crystal & case & method & remark & free-surface segregation energy from a substitutional site in bulk Ru (negative if bound) (solute at its most stable site on either fracture surface) [eV] \\
\hline
Ti at the (10-12)[1-210] symmetric tilt grain boundary of hcp Ru & solute coverage of one atom per 0.69 nm² & r2SCAN & not checked against measurements & -0.55 \\